Simulation summary

HSE06+SOC gives CsAu(NH₃) in C2/c, monoclinic a undoped conductivity over relaxation time (best conducting, 600 K) of 0.00040 ×10¹⁸ per Ω m s, a undoped conductivity over relaxation time (best conducting, 900 K) of 0.022 ×10¹⁸ per Ω m s, a undoped conductivity over relaxation time (second, 600 K) of 0.00033 ×10¹⁸ per Ω m s, a undoped conductivity over relaxation time (second, 900 K) of 0.018 ×10¹⁸ per Ω m s, a undoped conductivity over relaxation time (third, 600 K) of 9.1e-05 ×10¹⁸ per Ω m s and a undoped conductivity over relaxation time (third, 900 K) of 0.0040 ×10¹⁸ per Ω m s.
r²SCAN and r²SCAN+rVV10 predicts that Sr₂CaMgSe₄ in P2/m, monoclinic has a static permittivity of 13.
HSE06+SOC gives electrons in CaBi2Te4 in R-3m a Seebeck coefficient at 600 K (doping 1e+18 per cm³) of -138 μV/K, a Seebeck coefficient at 600 K (doping 1e+19 per cm³) of -160 μV/K and a Seebeck coefficient at 600 K (doping 1e+20 per cm³) of -80 μV/K.
r2SCAN predicts that calcium zirconium phosphate in R-3, rhombohedral has a static permittivity of 9.
HSE06 gives Al₅C₃N in P6₃/mmc, hexagonal an electronic permittivity of 6.39, a refractive index of 2.53, a birefringence of 0.125, a reflectance below the gap of 0.187 and an electronic polarisability of 15.3 Å³ per formula unit.
r²SCAN+SOC predicts that holes in TaO2 in Pbca (remark: The undoped crystal's own electrons and holes change the coefficient by 10 μV/K or more up to 10²¹ per cm³ at 300 K, up to 10²¹ at 600 K and up to 10²¹ at 900 K, and the second set's often at heavier doping and lower temperature too. Those values, of which some even have their sign reversed, hang on the overlap, and on giving electrons and holes the same relaxation time. r2SCAN can close a real gap. HSE06 gives these bands a gap of 0.45 eV) has a Seebeck coefficient at 600 K (doping 1e+18 per cm³) of -38 μV/K, a Seebeck coefficient at 600 K (doping 1e+19 per cm³) of -36 μV/K, a Seebeck coefficient at 600 K (doping 1e+20 per cm³) of -11 μV/K and a Seebeck coefficient at 600 K (doping 1e+21 per cm³) of 133 μV/K.
r2SCAN predicts that AuScSnS₃ in Cmcm, orthorhombic (temperature: 300 K) has a lattice thermal conductivity within one 100 nm grain (a) of 1.4 W/(m K), a lattice thermal conductivity within one 100 nm grain (b) of 0.40 W/(m K) and a lattice thermal conductivity within one 100 nm grain (c) of 1.8 W/(m K).
r2SCAN predicts that SrNbO₃ in Pnma, orthorhombic (temperature: 600 K) (remark: metallic, and in good metals electrons carry most of the heat; by r2SCAN, their part is 67 W/(m K) at 300 K; the lattice part leaves out scattering by electrons, so may be too high) has a lattice thermal conductivity (a) of 2.6 W/(m K), a lattice thermal conductivity (b) of 2.6 W/(m K) and a lattice thermal conductivity (c) of 2.6 W/(m K).
r2SCAN gives niobium(II) sulfide in P-6m2, hexagonal an electron phonon coupling lambda of 0.60, a three lowest branches share of lambda of 67 %, a superconducting temperature of 4.0 K, a superconducting temperature anisotropic of 5.0 K, a superconducting temperature by McMillan's formula of 4.5 K and a superconducting temperature by Allen and Dynes formula of 4.6 K.
r2SCAN predicts that MgAuO2 in Cmmm (at 300 K) has a lattice thermal conductivity (a) of 13 W/(m K), a lattice thermal conductivity (b) of 14 W/(m K) and a lattice thermal conductivity (c) of 19 W/(m K).
HSE06+SOC gives n-type carriers in strontium fluorotitanate in Fm-3m, cubic (remark: The electrons are so heavy that they may hop rather than move in bands, which the calculation assumes) a highest power factor over relaxation time (300 K) of 17 ×10¹⁰ W/(m K² s), a highest power factor over relaxation time (600 K) of 12 ×10¹⁰ W/(m K² s) and a highest power factor over relaxation time (900 K) of 8.8 ×10¹⁰ W/(m K² s).
r²SCAN+U gives Bi₂NiZrO₆ in P2₁/c, monoclinic (temperature: 300 K) a lattice thermal conductivity (a) of 1.6 W/(m K), a lattice thermal conductivity (b) of 1.6 W/(m K) and a lattice thermal conductivity (c) of 1.6 W/(m K).